DFT results

AlN (space group P63mc) doped with 1.3×10²¹ cm⁻³ C (2.78% of the Al sublattice), periodic array of neutral dopants, at the undoped r2SCAN lattice, lowest competing form, site symmetry 3m | r²SCAN (remark: not checked against measurements) | energy relative to the preferred form with site symmetry m 0.36 eV | avg. NN bond length at the C atom 1.824 Å | shortest C nearest-neighbor distance 1.526 Å | longest bond length around C 2.716 Å | magnitude of the C off-centring from the lattice site 0.36 Å | total spin moment per impurity 1 μB
monoclinic β-Ga<sub>2</sub>O<sub>3</sub> (C2/m) with 4.17% of the Ga atoms replaced by Mn (1.6×10²¹ cm⁻³), periodic array of neutral dopants, site beside 6 O, at the undoped r2SCAN lattice, lowest competing form, site symmetry 1 | r²SCAN (remark: not checked against measurements) | energy relative to the preferred form with site symmetry m 0.00 eV | avg. NN bond length at the Mn atom 2.020 Å | shortest Mn nearest-neighbor distance 1.914 Å | longest bond length around Mn 2.211 Å | magnitude of the Mn off-centring from the lattice site 0.03 Å | total spin moment per impurity 4 μB